* a-SiC:H with 42 at.% H (modeled as Si40C44H60), reaction Si-CH3 + NH3 → Si-NH2 + CH4 of one molecule with one Si-CH3 bond, at one 1.89 Å bond picked as typical, with the attacked Si bonded to 4 C, and the leaving C to 3 H and 1 Si at angles of 104°, 109° and 122° to the bond, at the transition state: r2SCAN+rVV10 (remark: the glass is a bond-switching model) imaginary frequency ωi of the unstable mode in an otherwise rigid glass 769 cm-1, Si–C distance for the scissile bond (attacked to departing atom) 2.66 Å, distance of the molecule's nitrogen atom from the attacked silicon atom 1.93 Å, d(N_molecule–H_transferred) 1.12 Å, interatomic distance between the departing C and the migrating H 1.57 Å
* H-free a-SiO_xC_y with 9 at.% C (cell composition Si42C10O64), reaction Si-O + NH3 → Si-NH2 + H-O of one molecule with one Si-O bond, at one 1.66 Å bond picked as typical, with the attacked Si bonded to 3 O and 1 C, and the leaving O to 2 Si at an angle of 129° to the bond, at the transition state: r2SCAN+rVV10 (remark: the glass is a bond-switching model) imaginary frequency ωi of the unstable mode in an otherwise rigid glass 117 cm-1, Si–O distance for the scissile bond (attacked to departing atom) 2.50 Å, distance of the molecule's nitrogen atom from the attacked silicon atom 1.84 Å, d(N_molecule–H_transferred) 1.09 Å, interatomic distance between the departing O and the migrating H 1.43 Å
* hydrogenated amorphous silicon nitride (SiN:H) with 20% H (modelled as Si44N62H26), reaction Si-N + CH3OH → Si-OCH3 + H-N of one molecule with one Si-N bond, at one 1.76 Å bond picked as typical, with the attacked Si bonded to 4 N, and the leaving N to 1 H and 2 Si at angles of 103° and 121° to the bond, at the transition state: r2SCAN+rVV10 (remark: the glass is a bond-switching model; the attacked bond doesn't fully break) imaginary frequency ωi of the unstable mode in an otherwise rigid glass 668 cm-1, Si–N distance for the scissile bond (attacked to departing atom) 1.87 Å, distance of the molecule's oxygen atom from the attacked silicon atom 2.23 Å, d(O_molecule–H_transferred) 1.27 Å, interatomic distance between the departing N and the migrating H 1.17 Å
* amorphous Si40O40N18C10H14 cell representing SiOCN with 11 at.% H, reaction Si-N + H2O → Si-OH + H-N of one molecule with one Si-N bond, at one 1.68 Å bond picked for a low transition state, with the attacked Si bonded to 3 O and 1 N, and the leaving N to 1 H and 2 Si at angles of 118° and 125° to the bond, at the transition state: r2SCAN+rVV10 (remark: the glass is a bond-switching model; the attacked bond doesn't fully break) imaginary frequency ωi of the unstable mode in an otherwise rigid glass 983 cm-1, Si–N distance for the scissile bond (attacked to departing atom) 1.83 Å, distance of the molecule's oxygen atom from the attacked silicon atom 1.82 Å, d(O_molecule–H_transferred) 1.11 Å, interatomic distance between the departing N and the migrating H 1.46 Å
* Si22C22O33H66 model of organosilicate glass (SiCOH) with a methyl-to-silicon ratio of 1, reaction Si-O + HF → Si-F + H-O of one molecule with one Si-O bond, at one 1.63 Å bond picked for a low transition state, with the attacked Si bonded to 3 O and 1 C, and the leaving O to 2 Si at an angle of 132° to the bond, at the transition state: r2SCAN+rVV10 (remark: the glass is a bond-switching model; the highest of 2 saddles; a higher saddle may lie on the way) imaginary frequency ωi of the unstable mode in an otherwise rigid glass 251 cm-1, Si–O distance for the scissile bond (attacked to departing atom) 1.77 Å, distance of the molecule's fluorine atom from the attacked silicon atom 2.01 Å, d(F_molecule–H_transferred) 1.35 Å, interatomic distance between the departing O and the migrating H 1.06 Å
* amorphous silicon oxyfluoride (SiOF) whose F atomic fraction is 7% (represented by Si36F8O68), reaction Si-O + HF → Si-F + H-O of one molecule with one Si-O bond, at one 1.62 Å bond picked for a low transition state, with the attacked Si bonded to 1 F and 3 O, and the leaving O to 2 Si at an angle of 122° to the bond, at the transition state: r2SCAN+rVV10 (remark: the glass is a bond-switching model; the attacked bond doesn't fully break) imaginary frequency ωi of the unstable mode in an otherwise rigid glass 546 cm-1, Si–O distance for the scissile bond (attacked to departing atom) 1.74 Å, distance of the molecule's fluorine atom from the attacked silicon atom 1.94 Å, d(F_molecule–H_transferred) 1.20 Å, interatomic distance between the departing O and the migrating H 1.17 Å